formula & symmetry & theory & result \\
\hline
RbCuAuBr6 & P1 & r2SCAN+rVV10 shifted to the HSE06 gap & static refractive index n(0) 2.21; ε$_{inf}$ 4.90; RI at 589 nm 2.86; Δn (long-wavelength limit) 0.722; Δn(589 nm) 1.672; direct-transition absorption onset at α = 1 × 10⁴ cm⁻¹ 2.04 eV \\
Ti$_2$NbCu & P4/mmm & r2SCAN meta-GGA & unscreened intraband plasma energy 4.02 eV; unscreened plasma energy (minimum over polarisation directions) 3.55 eV; lowest-energy plasmon 12.72 eV; −ε′/ε″ (633 nm) 0.17; solar absorptance of an opaque sample 36 %; visible transmittance T$_{vis}$ at a film thickness of 10 nm 21 % \\
MoMnFe$_2$ & F$\bar{4}$3m & r2SCAN meta-GGA & Mn–Fe nearest-neighbor distance 2.54 angstrom; Mo–Fe nearest-neighbor distance 2.54 angstrom; Mo–Mn nearest-neighbor distance 2.54 angstrom \\
MnSO3·3H2O & P21/c & r2SCAN+U+rVV10 & unsigned quadrupole coupling constant (QCC) of S 34.9 MHz; max. NQR freq. (S) 17.5 MHz \\
VRhGa$_2$ & P4/mmm & r2SCAN meta-GGA & plasma frequency ω$_p$ 2.88 eV; root-mean-square Fermi velocity 2.48 ×10⁵ m/s; ρλ 17.5 ×10⁻¹⁶ Ω m²; lowest plasma frequency ω$_p$ 2.82 eV; plasma frequency along the direction where it is highest 2.91 eV; ρ × λ (best axis) 16.1 ×10⁻¹⁶ Ω m² \\
BaAg$_3$In$_4$ & P4/mmm & r2SCAN meta-GGA & ε$_1$ at 633 nm -16; imaginary part of the relative permittivity at 633 nm 10 \\
AgNiPtO$_4$ & Imma & r2SCAN+U & calculated band-gap energy 0.00 eV \\
CaIrZnIn & Cmc2$_1$ & r2SCAN meta-GGA & unsigned quadrupole coupling constant (QCC) of Zn 12.3 MHz; max. NQR freq. (Zn) 3.61 MHz; electric field gradient (EFG) V$_{zz}$ at indium nuclei 7.54 ×10²¹ V/m²; (V$_{xx}$ − V$_{yy}$)/V$_{zz}$ at the In site 0.53; unsigned quadrupole coupling constant (QCC) of In 141 MHz; max. NQR freq. (In) 22.9 MHz \\
K$_3$Ta$_2$AsSe$_{11}$ & Cc & r2SCAN+rVV10 & calculated minimum direct band gap 1.50 eV; calculated band-gap energy (incl. SOC) 1.41 eV \\
Tl$_2$ScGaI$_6$ & R3 & r2SCAN+rVV10 & ΔE$_f$ -0.88 eV atom⁻¹ \\
BaTiGe2O7 & C2 & r2SCAN meta-GGA & effective hole mass 13° away from the [101] direction 1.4 m_0; hole effective mass along [010] 2.3 m_0; effective hole mass 10° away from the [10$\bar{1}$] direction 12 m_0 \\
Sc$_2$RhIn & P4/mmm & r2SCAN meta-GGA & ε″ (interband, 0.5 eV) 36; ε″ (interband, 0.75 eV) 25; ε″ (interband, 1 eV) 24; ε″ (interband, 1.25 eV) 28; ε″ (interband, 1.5 eV) 23; ε″ (interband, 2 eV) 15 \\
WTe$_2$ & R3m & r2SCAN+rVV10 & electron DOS effective mass 2.3 m_0; CB effective density of states at room temperature 8.5e+19 cm^-3; energy separation to the next conduction band 0.79 eV; hole effective mass m$_p$* 1.1 m_0; density-of-states mass m$_d$* for holes 1.4 m_0; effective density of states in the valence band at room temperature 4e+19 cm^-3 \\
ZnInBi & F-43m & r2SCAN+rVV10 & volume per atom 26.2 A^3/atom \\
C$_{14}$H$_{12}$N$_2$S$_4$ & P2$_1$/c & r2SCAN+rVV10 & 2p orbital population per C atom (occupied states) 2.8; occupied C 2p band center relative to the valence band maximum -5.10 eV; 1s orbital population per H atom (occupied states) 0.7; occupied H 1s band center relative to the valence band maximum -6.21 eV; 2p orbital population per N atom (occupied states) 3.5; occupied N 2p band center relative to the valence band maximum -3.76 eV \\
CdZnO$_2$ & Pmn2$_1$ & r2SCAN meta-GGA & electric field gradient (EFG) V$_{zz}$ at cadmium nuclei 2.78 ×10²¹ V/m²; (V$_{xx}$ − V$_{yy}$)/V$_{zz}$ at the Cd site 0.81; electric field gradient (EFG) V$_{zz}$ at zinc nuclei 1.06 ×10²¹ V/m²; (V$_{xx}$ − V$_{yy}$)/V$_{zz}$ at the Zn site 0.38; unsigned quadrupole coupling constant (QCC) of Zn 3.11 MHz; max. NQR freq. (Zn) 0.909 MHz \\